Calculated properties

| Compound | Space group | System | Functional | Remark | Result |
|---|---|---|---|---|---|
| CuAu-ordered AlGaN2 | - | (110) in-plane biaxial strain of +1.5% | PBE+D3(BJ) | - | volume 11 Å³ per atom |
| AgH8InK4 | Cmmm | - | PET-OMAD-S (machine-learned potential) | - | bulk modulus 12 GPa |
| wurtzite ClCu | - | - | DFT-PBE | - | lowest optical phonon at the zone centre (negative if imaginary) 35.18 cm⁻¹ |
| SnSSe | P3m1 | on the lattice of GeSSe | rev-vdW-DF2 | - | bulk modulus 71 GPa |
| Cs2Ba3Sr3 | R3m | -2% uniaxial strain along [0001] | PET-OMat-S (machine-learned potential) | - | volume 66 Å³ per atom |
| La2LuO6Y | P3m1 | uniaxial strain ε = +1% along [11-20] | DFT-PBE | - | theoretical smallest direct gap 3.571 eV |
| Ba3HfTi2O9 | Pmm2 | +0.8% uniaxial strain along [010] | DFT-r2SCAN | - | volume 14 Å³ per atom |
| Cd3HgSTe3 | Pm | - | DFT-PBEsol | - | bulk modulus 45 GPa |
| BiI2S2Sb | Pmn2_1 | uniaxial strain ε = +1.5% along [100] | HSE06+D3(BJ) | - | theoretical band gap 2.3 eV |
| MoSi3V3W2 | I4mm | - | PET-MAD-S 1.6 (machine-learned potential) | - | lowest optical phonon at the zone centre (negative if imaginary) 72.59 cm⁻¹ |
| IPSn2 | Pmc2_1 | (100) in-plane biaxial strain of -2.25% | r2SCAN+rVV10 | - | density of states at the Fermi level 0.187 states/eV per atom |
| AsSbSe2Te | R3m | - | DFT (LDA) | - | formation energy -0.1 eV per atom |
| Ga7InSe5Te3 | P3m1 | [11-20], [0001] shear strain component = +3.38% | PBE+D3(BJ) | doubtful: the gap is so narrow that the bands may be inverted | mean electron effective mass 0.07 electron masses |
| F2Sn | Fm-3m | - | DFT-PBE | - | energy relative to the P41212 structure 86.21 meV/atom |
| EuF4Ni | Cmc2_1 | - | PBE+U | - | largest spin moment on one atom 6.740 μB |
| Cd6S3Se2Te | P31m | - | WC | - | theoretical smallest direct gap 0.369 eV |